DFT-HSE06 predicts that YGe3 (space group Cmcm) (+2.4% biaxial strain in the (010) plane) has an electronic density of states near the Fermi level (within about 0.2 eV) of 0.287 states/eV per atom, an elastic strain energy of 12.16 meV/atom and a half-trace of the in-plane stress tensor (compression negative) of 3.730 GPa.
MS-PBEl gives RuCo2GeSi2 (space group P4mm) an electronic density of states near the Fermi level (within about 0.2 eV) of 0.214 states/eV per atom, a spin polarization near the Fermi level of 18.37 % and a largest on-site spin moment of 0.945 Bohr magnetons.